With transition-state theory on HSE06-D3(BJ)//r2SCAN+rVV10, we obtain for dicobalt hexacarbonyl tert-butylacetylene adsorbed on a full inhibitor layer of (dimethylamino)trimethylsilane (bound by SiMe3(NMe2) + H* → SiC3H9* + C2H7N; 2.8 per nm²) on a-SiO$_{2}$ (4.1 OH/nm²) (1.45 nm² cell) (remark: not checked against measurements; one patch of a glass that a learned potential made; the slab has a lower form; with estimated vibrations) a log10 of the molecular desorption rate constant in s⁻¹ at 150 °C of 12.2.